| Compound | Space group | System | Method | Remark | Result |
|---|---|---|---|---|---|
| cleavage of the Si–N bond of the silicon nitride cluster model Si(OH)3-NHSiF3 by H3PO4 in aqueous solution | - | 3 further explicit waters, etchant at 1 mol/L, an alternative to the lowest path found, associative path | ωB97M-V/SMD//B3LYP-D4 | this method missed its lab check; ωB97M-V's Si-N barriers are far below those from measured etch rates | Gibbs energy barrier at 25 °C (largest rise from the reactants or any minimum reached first) 71.0 kJ/mol |
| Li2AgAl | F-43m | r2SCAN structure | DFT (PBEsol) | - | ballistic conductance per area (across the (001) plane) 0.850 ×10¹⁵ S/m²; ballistic conductance per area (across the (110) plane) 0.827 ×10¹⁵ S/m²; ballistic conductance per area (across the (111) plane) 0.854 ×10¹⁵ S/m² |
| C dangling bond (backed by three Si) with added OH near the interface of SiO2 on the polar faces of 4H-SiC | - | 0.9 Å into the 4H-SiC from interface 2, the C face, (000-1), of 4H-SiC against SiO2 | r2SCAN meta-GGA | one site in one model; one charge is only metastable; a lower structure may be missing; the same calculation in HSE06 missed its lab check | transition level above valence band of 4H-SiC (+1/0) -0.06 eV |
| OH⁻-mediated cleavage of the Si–O bond of Si(OH)2-O in cyclic Si(OH)2O(SiH2O), a molecular model of strained SiO2, in water | - | 3 further explicit waters, etchant at 1 mol/L, associative path | ωB97M-V/SMD//B3LYP-D4 | this method missed its lab check | Gibbs energy of the reactant complex relative to the separated reactants (25 °C) -30.4 kJ/mol; Gibbs energy of the first intermediate relative to the separated reactants (adduct, 25 °C) 4.5 kJ/mol; Gibbs energy of the second transition state relative to the separated reactants (H transfer, 25 °C) 10.4 kJ/mol; Gibbs energy of the second intermediate relative to the separated reactants (adduct, 25 °C) 9.7 kJ/mol; Gibbs energy of the third intermediate relative to the separated reactants (adduct, 25 °C) -55.4 kJ/mol; Gibbs energy of the fourth transition state relative to the separated reactants (Si-O breaks, 25 °C) -52.4 kJ/mol |
| Zr(NEtMe)4 adsorbed on Si(100)-(2×1), with one H on each dimer atom | - | coverage 0.42 per nm², intact | r2SCAN+rVV10 | not checked against measurements | adsorption energy (negative if bound) -0.71 eV |
| near-interfacial V_O in an amorphous ZrO2/Al2O3 bilayer, both layers amorphous | - | 0.9 Å into the amorphous Al2O3 from interface 1, at a site bonded to 2 Al + 1 Zr | r2SCAN meta-GGA | one site in one model; includes a wider rearrangement of the stack; not converged with the cell's size; a lower structure may be missing; the same calculation in HSE06 missed its lab check | transition level above valence band of amorphous ZrO2 (+2/0) 3.29 eV |
| Si3N4 | P63/m | β-Si3N4-type structure, in biaxial tension in (11-20), equal strains in the plane, free along its normal | r2SCAN meta-GGA | not checked against measurements; approximate; only a few wavevectors were tested | true stress at the first instability (an elastic one) 49.8 GPa; engineering biaxial strain at the first instability 16.3 % |
| proton bound to O at the 180° domain wall on (11-20) in R3c LiNbO3 | - | the Y wall, charge +1, defect at (0.875, 0.25, 0.625) of the non-polar parent's rhombohedral cell, one defect per 82 Å² of wall | PBEsol on r2SCAN+rVV10 geometries | not checked against measurements; uncorrected for its images' field, which can attract the wall | binding energy to the wall (positive if they attract) 0.036 eV; size of its energy difference between the two domains 0.002 eV |
| amorphous In-Ga-Zn oxide (In:Ga:Zn = 4:2:3) | - | O atom (bonded to 2 In and 1 Ga; 3.03 Å from the defect) at interstitial H (charge -1; as H on metal; nearest metals Zn at 1.7 Å, In at 2.0 Å, Ga at 2.5 Å, Zn at 3.0 Å and In at 3.1 Å) | r2SCAN meta-GGA | not checked against measurements; a learned potential made the glass; usually not the lowest form at this charge; includes a lasting rearrangement of the glass; without the cell's charged background, about 0.2 eV higher per unit of positive charge; with the core hole its sign may differ | initial-state O 1s binding-energy shift (relative to its element's mean in the defect-free film) -0.41 eV; initial-state O 1s binding-energy shift (relative to the same atom without the defect) -0.12 eV |
| Ni(CO)4 adsorbed on the H-precovered (2.6 nm⁻²), Ni/Si-terminated NiSi(111) surface | - | 1.16 nm² cell | rev-vdW-DF2 | an adsorbed state may be short-lived | shortest bond from adsorbate Ni to surface Si 2.48 Å; shortest bond from adsorbate Ni to surface Ni 2.54 Å; shortest bond from adsorbate C to surface Ni 1.84 Å; longest Ni-C bond length within the adsorbate 2.09 Å; longest C-O bond length within the adsorbate 1.17 Å |
| amorphous form of InGaZnO4 | - | Zn atom (bonded to 4 O; 3.89 Å from the defect) at an O vacancy holding one H (charge +1; as H on metal; the missing O was bonded to 1 In, 1 Ga and 1 Zn; nearest metals Ga at 1.7 Å, Zn at 2.1 Å, In at 2.3 Å, Zn at 2.8 Å and Zn at 3.0 Å) | LAK on r2SCAN geometries | such values missed their lab check; a learned potential made the glass; the sign means little, as η is near 1 | quadrupole coupling C_Q of ⁶⁷Zn -25.9 MHz |
| ZnS | F-43m | 30° partial dislocation of Shockley type, Burgers vector 1/6⟨112⟩, line along ⟨110⟩, glide plane (111), core structure: glide set, unreconstructed, dipole array with cores 18 Å apart | r2SCAN meta-GGA | not checked against measurements | smallest bond angle (at the S core) 86 degrees; largest bond angle (at the S core) 135 degrees; lowest change in an atom's Voronoi volume from the bulk (at the S core) -2.3 %; highest change in an atom's Voronoi volume from the bulk (at the S core) 10.2 % |
| LaSi2 | I41/amd | interstitial C | r2SCAN meta-GGA | - | relaxation volume (216-site supercell) 15.1 Å³; distance from the defect atom to the nearest Si atom 1.74 Å; Bader charge of the C defect atom -2.62 e |
| C2H2 adsorbed on Mo(110) precovered with 10.7 O per nm² | - | 1.12 nm² cell | rev-vdW-DF2 | this method missed its lab check on clean surfaces; the layer has a lower arrangement that the search missed | adsorption energy (negative if bound) -3.47 eV; change in adsorption energy from the clean surface (positive if weaker) 0.66 eV |
| gaseous CFClBr | - | name: bromochlorofluoromethyl radical | binary-encounter-Bethe (BEB) theory on Hartree-Fock orbitals with an ωB97M-V threshold | not checked against measurements | total electron-impact ionization cross section at 70 eV 9.01 Å²; total electron-impact ionization cross section at 100 eV 8.86 Å²; total electron-impact ionization cross section at 200 eV 7.13 Å²; total electron-impact ionization cross section at 500 eV 4.24 Å²; total electron-impact ionization cross section at 1000 eV 2.59 Å² |
| acetone adsorbed on α-quartz SiO2(0001) with 9.7 geminal silanols per nm² | - | coverage 0.70 per nm², intact | r2SCAN+rVV10 | - | net Bader charge on the adsorbate 0.05 e; vacuum level shift on adsorption -0.63 eV |
| zincblende InAs | - | copper interstitial defect | DD-RSH-CAM | a lower state may be missing; this method missed its lab check | highest stable charge 1 e; lowest stable charge 0.00 e |
| clean Mo(110) vs. methylated amorphous SiO2 as a proxy for SiOCH, with Si-CH3 and OH densities of 2.8 and 1.4 nm⁻² | - | initial uptake of MoCl5 after the inhibitor pyridine (100 Pa; a full layer wherever it stays), precursor at 10 Pa | transition-state theory on r2SCAN+rVV10 (no better than guessing on published processes) | this method missed its lab check on sticking probabilities; first steps on ideal surfaces, not a film's selectivity; one patch of a glass that a learned potential made; the limits are for a further step that takes 1 s or no time; the slab may have a lower form; this approach missed its lab check on selectivity; uptake on Mo(110) may be too high | lower limit of log10 of the uptake rate on Mo(110) over that on SiOCH (550 °C) -0.8; upper limit of log10 of the uptake rate on Mo(110) over that on SiOCH (550 °C) 3.9 |
| Sc2C | P-3m1 | - | optB88-vdW//rev-vdW-DF2 | not checked against measurements | formation energy -0.51 eV/atom |
| amorphous In-Ga-Zn oxide (In:Ga:Zn = 2:1:2) | - | O atom (bonded to 3 In and 1 Ga; 2.44 Å from the defect) at interstitial H (charge -1; as H on metal; nearest metals Zn at 1.7 Å, In at 1.8 Å, In at 2.4 Å, In at 3.1 Å and Zn at 3.6 Å) | r2SCAN meta-GGA | such values missed their lab check; a learned potential made the glass; usually not the lowest form at this charge; the sign means little, as η is near 1 | quadrupole coupling C_Q of ¹⁷O 3.43 MHz; field-gradient asymmetry η 0.94 |
| P42/nmc ZrO2 containing 3.12 cation% Ca, compensating O vacancies on 1.56% and further uncompensated O vacancies on 3.12% of the O sites | - | stress-free, one quasi-random Zr31CaO61 cell | HSE06 hybrid DFT | not checked against measurements | mean optical permittivity 5.05 |
| petříčekite (CuSe2) | - | r2SCAN structure, axes c < a < b | PBEsol + Boltzmann transport with a constant mean free path | the same calculation in r2SCAN missed its lab check | ordinary weak-field Hall coefficient at 295 K (negative if electron-like) (field along a) 1.11 ×10⁻¹⁰ m³/C; ordinary weak-field Hall coefficient at 295 K (negative if electron-like) (field along b) 1.78 ×10⁻¹⁰ m³/C; ordinary weak-field Hall coefficient at 295 K (negative if electron-like) (field along c) 3.33 ×10⁻¹⁰ m³/C; ordinary weak-field Hall coefficient at 295 K (negative if electron-like) (averaged over directions) 2.07 ×10⁻¹⁰ m³/C |
| loss of one F atom from adsorbed SiClF2 to the surface, forming SiClF* and F*, on Si-terminated NiSi2(111) | - | - | harmonic transition-state theory on optB88-vdW//rev-vdW-DF2 | the same calculation in rev-vdW-DF2 missed its lab check on barriers | log10 of the forward rate constant in s⁻¹ (200 °C) 1.1; log10 of the forward rate constant in s⁻¹ (300 °C) 3.1; log10 of the forward rate constant in s⁻¹ (400 °C) 4.5; log10 of the backward rate constant in s⁻¹ (300 °C, per site at unit coverages) 5.2 |
| gas-phase reaction GeMe3(GeH3) → GeMe3 + GeH3 | - | - | a collision-limit estimate on PBE0-D3(BJ) | not checked against measurements | log10 of an upper bound on the high-pressure rate constant in s⁻¹ (200 °C) -13.6; log10 of an upper bound on the high-pressure rate constant in s⁻¹ (300 °C) -8.0; log10 of an upper bound on the high-pressure rate constant in s⁻¹ (400 °C) -4.1 |
| B3 AlAs | - | substitutional manganese impurity at the aluminum site | r2SCAN meta-GGA | - | unpaired electrons (charge 0) 4; unpaired electrons (charge -1) 5; local moment on the Mn atom (charge 0, in its PAW sphere) 4.03 μB; local moment on the Mn atom (charge -1, in its PAW sphere) 4.25 μB |
| gas-phase reaction YCl2(NHMe) → YCl2 + NHMe | - | - | r2SCAN-D4//PBE0-D3(BJ) | not checked against measurements | bond dissociation enthalpy at 298 K 372.1 kJ/mol |
| regular In-O bond near the interface of amorphous Al2O3 on bixbyite In2O3(001) | - | 0.6 Å into the bixbyite In2O3 from interface 2, total charge 0, reaction: In-O + H2O → In-OH + H-O | r2SCAN meta-GGA | one path at one site in one model; the reactants have a lower arrangement; not checked against measurements | energy of the initial state relative to the neutral site alone and H2O in the gas 0.46 eV |
| two-atom system of uncharged O and Ir in free space | - | lowest electronic state found, relative to the separate atoms | scalar-relativistic CCSD(T) | not checked against measurements | interaction energy (0.2 Å apart) 9600.9 eV; interaction energy (0.25 Å apart) 5914.4 eV; interaction energy (0.3 Å apart) 3833.7 eV; interaction energy (0.35 Å apart) 2555.4 eV; interaction energy (0.4 Å apart) 1765.2 eV; interaction energy (0.45 Å apart) 1258.2 eV |
| freestanding (001)-oriented antipolar Pbca ZrO2 thin film with a thickness of 6 cation layers | - | indexed on a 10.1 × 5.3 × 5.1 Å cell, at -3% biaxial strain, bare | r2SCAN+rVV10 | not checked against measurements | mean bond length in cation layer 1 (counted from the surface, mean of both faces) 2.062 Å; mean bond length in cation layer 2 (counted from the surface, mean of both faces) 2.124 Å; mean bond length in cation layer 3 (counted from the surface, mean of both faces) 2.124 Å |
| amorphous SiOₓ with x = 1.75 (modelled as Si40O70) | - | reaction Si-O + H2O → Si-OH + H-O of one molecule with one Si-O bond, at one 1.63 Å bond picked as typical, with the attacked Si bonded to 4 O, and the leaving O to 2 Si at an angle of 139° to the bond | transition-state theory on r2SCAN+rVV10 | not checked against measurements; the glass is a bond-switching model; may be several orders of magnitude too high; the highest of 2 saddles; rough, as the saddle's unstable mode wasn't resolved; a higher saddle may lie on the way; no tunnelling or back reaction | log10 of the rate constant in s⁻¹ (once the molecule is beside the bond, 25 °C) -23.7; log10 of the rate per bond in s⁻¹ (in equilibrium with the gas at 1 bar, 25 °C) -23.7 |
| NiAl(110) slab with Al/Ni termination and a NH2 adsorbate layer | - | 0.94 nm² cell | rev-vdW-DF2 | the surface itself rearranges; at best metastable in rev-vdW-DF2; may be far too high, as forms that rebuild the surface were set aside | work function (13.8 per nm²) 2.92 eV; mean Bader charge per adsorbate (13.8 per nm²) -0.71 e |
| the reaction CCHO* → CCO* + H* on Ru(10-11) | - | - | r2SCAN+rVV10//rev-vdW-DF2 | not checked against measurements | reaction energy (each species adsorbed separately) -0.29 eV |